Calculated properties

| formula | space group | system | functional | remark | a$_{iso}$(²⁷Al) [MHz] | b(²⁷Al) = (A$_{∥}$ − A$_{iso}$)/2 [MHz] |
|---|---|---|---|---|---|---|
| sapphire (Al$_{2}$O$_{3}$) | - | pair made of a substitutional nitrogen impurity at the oxygen site and a substitutional fluorine impurity at the oxygen site, charge +1, spin 1/2, about C1 symmetry, nucleus: Al with 5 O at 1.82 to 2.03 Å and 1 N at 2.10 Å, 2.1 Å from the atom with the most spin | r2SCAN on HSE06 geometries | the isotropic part lacks core polarization | 6.46 | 4.18 |
| wurtzite AlN | P63mc | Ga on Al's site next to a vacancy of N, charge +2, spin 1/2, about Cs symmetry, nucleus: Al with 4 N at 1.87 to 1.92 Å, 6.35 Å from the atom with the most spin, mean of 2 alike | DD-PBE0 on HSE06 geometries | rough, as it's sensitive to the k-mesh; the isotropic part lacks core polarization | 8.75 | 0.46 |